## α-cristobalite SiO2(101) with 4.9 OCH3 per nm², reaction OMe* + RuO4 → RuO4(OMe)* (bound by one of its O in the place of that OMe), 1.63 nm² cell, gas at 10 Pa
transition-state theory on rev-vdW-DF2//r2SCAN+rVV10 results
remark: this method missed its lab check on sticking probabilities; with estimated vibrations
log10 of the surface reaction rate constant relative to the adsorbed state, k in s⁻¹, T = 250 °C: -0.2

## 0.50 ML O/Mo(110) in the (2×1) phase (3-fold hollow sites), reaction MoO2Cl2 → MoO2Cl* + Cl* at a full inhibitor layer of butanethiol (bound by BuSH → C4H9S* + ½ H2; 5.0 per nm²), less one molecule per cell,, surface cell area 1.82 nm², p = 10 Pa
transition-state theory on rev-vdW-DF2//r2SCAN+rVV10 results
remark: not checked against measurements; from a constrained structure, not a true saddle; the reference layer relaxed to a lower form; the top may be a constrained point on the way into the layer; with estimated vibrations
log10 of the surface reaction rate constant relative to the adsorbed state, k in s⁻¹, T = 400 °C: 7.7

## amorphous HfO2 with 6.7×10¹⁴ OH/cm², reaction O-H* + HfCpCl3 → O-HfCl3* + CpH (HfCpCl3 = trichloro(cyclopentadienyl)hafnium) at a full inhibitor layer of aniline (bound by aniline + OH* → C6H6N* + H2O; 4.2 per nm²), less one molecule per cell,, simulation cell cross-section 1.19 nm²
rev-vdW-DF2//r2SCAN+rVV10 results
remark: not checked against measurements; one patch of a glass that a learned potential made
apparent activation energy relative to the separated reactants: 0.90 eV
Ea from the adsorbed state: 1.53 eV
inhibitor-induced shift in transition-state energy (inhibited minus uninhibited surface, each at its best site): 1.81 eV
ΔE_rxn (separated reactants → adsorbed products): 0.36 eV
reaction energy to the fully separated products, referenced to the separated reactants: 0.58 eV

## bare NiSi(010), in the setting Pnma, whose b is the shortest axis, reaction MoO2Cl2 → MoOCl2* + O* at a full inhibitor layer of aniline (bound by aniline → C6H6N* + H*; 2.7 per nm²), 1.13 nm² cell, gas at 10 Pa
transition-state theory on rev-vdW-DF2//r2SCAN+rVV10 results
remark: not checked against measurements; the slab has a lower form; with estimated vibrations
Arrhenius activation energy of the surface reaction starting from the adsorbed state at 400 °C: 1.12 eV
log10 of the surface reaction rate constant relative to the adsorbed state, k in s⁻¹, T = 400 °C: 4.8
lg(k_rev/s⁻¹), T = 400 °C: 10.4
log10 of the forward rate per site in s⁻¹ at 400 °C, ignoring the reverse reaction: 4.1